Calculated properties

A Zn atom (bonded to 4 O; 3.30 Å from the defect) at an O vacancy with one H 2.3 Å away (charge -1; as H on metal; the missing O was bonded to 2 In and 2 Zn; the metals nearest to the vacant site are Zn at 1.6 Å, In at 1.8 Å, Zn at 1.9 Å, In at 2.3 Å and Ga at 3.4 Å) in amorphous InGaZnO4 (cooled at 270 K/ps) was studied in r²SCAN (remark: not checked against measurements; a learned potential made the glass; it may ionize in a larger cell; metals trap two of the electrons, and in HSE06 such forms are almost never as stable as charge +1; without the cell's charged background, about 0.2 eV higher per unit of positive charge; with the core hole its sign may differ), where its initial-state zinc 1s core-electron binding energy minus its mean value in the film without defects equals 0.20 eV and its Zn 1s BE shift (initial state only, same atom, defective minus pristine) equals -0.29 eV. A Zn atom (bonded to 4 O; 2.33 Å from the defect) at interstitial H (charge -1; as a hydroxyl; nearest metals Zn at 2.3 Å, Zn at 2.3 Å, Zn at 2.5 Å, Zn at 2.6 Å and Zn at 2.8 Å) in amorphous indium gallium zinc oxide with an atomic ratio of In:Ga:Zn = 2:1:3 was studied in r²SCAN (remark: not checked against measurements; a learned potential made the glass; metals trap two of the electrons, and in HSE06 such forms are almost never as stable as charge +1; includes a lasting rearrangement of the glass; without the cell's charged background, about 0.2 eV higher per unit of positive charge; with the core hole its sign may differ), where its initial-state zinc 1s core-electron binding energy minus its mean value in the film without defects equals 0.31 eV and its Zn 1s BE shift (initial state only, same atom, defective minus pristine) equals 0.11 eV. A Zn atom (neighbours O at 1.93, 1.98, 2.00 and 2.06 Å; nearest metal Zn at 2.76 Å) in amorphous ternary oxide containing indium and zinc in a mole ratio of 1 to 5 (quenched, defect-free, sample ID 5) was studied in r²SCAN (remark: not checked against measurements; a learned potential made the glass), where its initial-state zinc 1s core-electron binding energy minus its mean value in the film without defects equals -0.13 eV. Within r²SCAN, a Zn atom (neighbours O at 1.89, 1.97 and 2.12 Å; H at 1.62 Å; nearest metal Zn at 2.77 Å; 1.62 Å from the defect) at interstitial H (charge -1; as H on metal; nearest metals Zn at 1.6 Å, Zn at 1.8 Å, Zn at 3.0 Å, Zn at 3.0 Å and Zn at 3.2 Å) in amorphous ternary oxide containing gallium and zinc in a mole ratio of 1 to 5 (remark: not checked against measurements; a learned potential made the glass; usually not the lowest form at this charge; without the cell's charged background, about 0.2 eV higher per unit of positive charge; with the core hole its sign may differ) is found to have an initial-state zinc 1s core-electron binding energy minus its mean value in the film without defects of 0.47 eV and a Zn 1s BE shift (initial state only, same atom, defective minus pristine) of -0.59 eV. A Zn atom (bonded to 4 O; 3.73 Å from the defect) at interstitial H (charge -1; as H on metal; nearest metals Ga at 1.6 Å, Zn at 1.8 Å, Zn at 3.0 Å, Ga at 3.4 Å and Ga at 3.4 Å) in amorphous ternary oxide containing gallium and zinc in a mole ratio of 2 to 1 was studied in r²SCAN (remark: not checked against measurements; a learned potential made the glass; usually not the lowest form at this charge; without the cell's charged background, about 0.2 eV higher per unit of positive charge; with the core hole its sign may differ), where its initial-state zinc 1s core-electron binding energy minus its mean value in the film without defects equals -0.32 eV and its Zn 1s BE shift (initial state only, same atom, defective minus pristine) equals -0.08 eV. Within r²SCAN, a Zn atom (with a share of the trapped electrons; neighbours O at 1.99, 2.03 and 2.10 Å; nearest metal Zn at 2.64 Å; 2.45 Å from the defect) at interstitial H (charge -1; as a hydroxyl; nearest metals Zn at 2.4 Å, Zn at 2.6 Å, Zn at 2.6 Å, Zn at 2.6 Å and Zn at 2.7 Å) in amorphous ternary oxide containing gallium and zinc in a mole ratio of 1 to 2 (remark: not checked against measurements; a learned potential made the glass; metals trap two of the electrons, and in HSE06 such forms are almost never as stable as charge +1; includes a lasting rearrangement of the glass; without the cell's charged background, about 0.2 eV higher per unit of positive charge; with the core hole its sign may differ) is found to have an initial-state zinc 1s core-electron binding energy minus its mean value in the film without defects of 0.67 eV and a Zn 1s BE shift (initial state only, same atom, defective minus pristine) of 0.66 eV. Within r²SCAN, a Zn atom (with a share of the trapped electrons; neighbours O at 1.90, 1.94 and 2.19 Å; nearest metal In at 2.72 Å; 1.76 Å from the defect) at an O vacancy with one H 3.8 Å away (charge -1; as H on metal; the missing O was bonded to 3 In and 1 Zn; the metals nearest to the vacant site are Zn at 1.8 Å, In at 1.8 Å, In at 2.2 Å, Zn at 2.9 Å and In at 3.2 Å) in amorphous ternary oxide containing indium and zinc in a mole ratio of 2 to 1 (remark: not checked against measurements; a learned potential made the glass; it may ionize in a larger cell; metals trap two of the electrons, and in HSE06 such forms are almost never as stable as charge +1; without the cell's charged background, about 0.2 eV higher per unit of positive charge; with the core hole its sign may differ) is found to have an initial-state zinc 1s core-electron binding energy minus its mean value in the film without defects of 0.70 eV and a Zn 1s BE shift (initial state only, same atom, defective minus pristine) of 0.85 eV. A Zn atom (bonded to 4 O; 3.68 Å from the defect) at an O vacancy (charge +2; the missing O was bonded to 2 In and 1 Zn; nearest metals In at 2.4 Å, In at 2.4 Å, Zn at 2.7 Å, Zn at 3.0 Å and Zn at 3.4 Å) in amorphous In-Zn oxide (In:Zn = 1:3) was studied in r²SCAN (remark: not checked against measurements; a learned potential made the glass; without the cell's charged background, about 0.2 eV higher per unit of positive charge; with the core hole its sign may differ), where its initial-state zinc 1s core-electron binding energy minus its mean value in the film without defects equals -0.24 eV and its Zn 1s BE shift (initial state only, same atom, defective minus pristine) equals -0.09 eV. Within r²SCAN, a Zn atom (bonded to 3 O; to 4 O without the defect; 3.82 Å from the defect) at interstitial H (charge -1; as a hydroxyl; nearest metals Zn at 2.5 Å, Zn at 2.5 Å, In at 2.7 Å, Zn at 2.7 Å and Zn at 2.8 Å) in amorphous indium gallium zinc oxide with an atomic ratio of In:Ga:Zn = 1:1:4 (remark: not checked against measurements; a learned potential made the glass; metals trap two of the electrons, and in HSE06 such forms are almost never as stable as charge +1; includes a lasting rearrangement of the glass; without the cell's charged background, about 0.2 eV higher per unit of positive charge; with the core hole its sign may differ) is found to have an initial-state zinc 1s core-electron binding energy minus its mean value in the film without defects of 0.25 eV and a Zn 1s BE shift (initial state only, same atom, defective minus pristine) of 0.45 eV. Within r²SCAN, a Zn atom (bonded to 4 O and 1 H; to 4 O without the defect; 2.13 Å from the defect) at an O vacancy holding one H (charge +1; as H on metal; the missing O was bonded to 2 In and 2 Zn; nearest metals Zn at 2.0 Å, In at 2.1 Å, Zn at 2.1 Å, In at 2.5 Å and Zn at 2.9 Å) in amorphous ternary oxide containing indium and zinc in a mole ratio of 1 to 2 (remark: not checked against measurements; a learned potential made the glass; without the cell's charged background, about 0.2 eV higher per unit of positive charge; with the core hole its sign may differ) is found to have an initial-state zinc 1s core-electron binding energy minus its mean value in the film without defects of 0.14 eV and a Zn 1s BE shift (initial state only, same atom, defective minus pristine) of 0.35 eV. Within r²SCAN, a Zn atom (bonded to 5 O; 3.70 Å from the defect) at interstitial H (charge +1; as a hydroxyl; nearest metals Ga at 2.6 Å, Ga at 2.6 Å, In at 2.7 Å, Zn at 2.8 Å and Ga at 2.8 Å) in amorphous indium gallium zinc oxide with an atomic ratio of In:Ga:Zn = 2:3:1 (remark: not checked against measurements; a learned potential made the glass; includes a lasting rearrangement of the glass; without the cell's charged background, about 0.2 eV higher per unit of positive charge; with the core hole its sign may differ) is found to have an initial-state zinc 1s core-electron binding energy minus its mean value in the film without defects of 0.17 eV and a Zn 1s BE shift (initial state only, same atom, defective minus pristine) of -0.03 eV. Within r²SCAN, a Zn atom (bonded to 4 O; 2.48 Å from the defect) at interstitial H (charge +1; as a hydroxyl; nearest metals Ga at 2.4 Å, Zn at 2.5 Å, Ga at 3.1 Å, Ga at 3.2 Å and Ga at 3.3 Å) in amorphous In-Ga-Zn oxide (In:Ga:Zn = 1:4:1) (remark: not checked against measurements; a learned potential made the glass; includes a lasting rearrangement of the glass; without the cell's charged background, about 0.2 eV higher per unit of positive charge; with the core hole its sign may differ) is found to have an initial-state zinc 1s core-electron binding energy minus its mean value in the film without defects of 0.18 eV and a Zn 1s BE shift (initial state only, same atom, defective minus pristine) of 0.09 eV. Within r²SCAN, a Zn atom (bonded to 4 O; 3.52 Å from the defect) at an O vacancy with one H 2.2 Å away (charge -1; as H on metal; the missing O was bonded to 2 In and 1 Zn; the metals nearest to the vacant site are Zn at 1.7 Å, In at 1.7 Å, In at 1.9 Å, Zn at 3.1 Å and Zn at 3.5 Å) in amorphous ternary oxide containing indium and zinc in a mole ratio of 1 to 1 (remark: not checked against measurements; a learned potential made the glass; it may ionize in a larger cell; metals trap two of the electrons, and in HSE06 such forms are almost never as stable as charge +1; without the cell's charged background, about 0.2 eV higher per unit of positive charge; with the core hole its sign may differ) is found to have an initial-state zinc 1s core-electron binding energy minus its mean value in the film without defects of -0.15 eV and a Zn 1s BE shift (initial state only, same atom, defective minus pristine) of -0.01 eV. A Zn atom (bonded to 4 O; 2.89 Å from the defect) at an O vacancy (charge 0; the missing O was bonded to 3 In and 1 Zn; nearest metals In at 2.0 Å, In at 2.1 Å, Zn at 2.5 Å, In at 2.7 Å and Zn at 2.9 Å) in amorphous indium gallium zinc oxide with an atomic ratio of In:Ga:Zn = 3:1:1 was studied in r²SCAN (remark: not checked against measurements; a learned potential made the glass; it may ionize in a larger cell; with the core hole its sign may differ), where its initial-state zinc 1s core-electron binding energy minus its mean value in the film without defects equals 0.11 eV and its Zn 1s BE shift (initial state only, same atom, defective minus pristine) equals -0.02 eV. A Zn atom (bonded to 4 O; 3.62 Å from the defect) at an O vacancy holding one H (charge +1; as H on metal; the missing O was bonded to 2 Ga and 1 Zn; nearest metals Zn at 1.9 Å, Ga at 2.0 Å, Ga at 3.1 Å, Zn at 3.3 Å and Zn at 3.5 Å) in amorphous ternary oxide containing gallium and zinc in a mole ratio of 1 to 1 was studied in r²SCAN (remark: not checked against measurements; a learned potential made the glass; without the cell's charged background, about 0.2 eV higher per unit of positive charge; with the core hole its sign may differ), where its initial-state zinc 1s core-electron binding energy minus its mean value in the film without defects equals 0.01 eV and its Zn 1s BE shift (initial state only, same atom, defective minus pristine) equals 0.02 eV.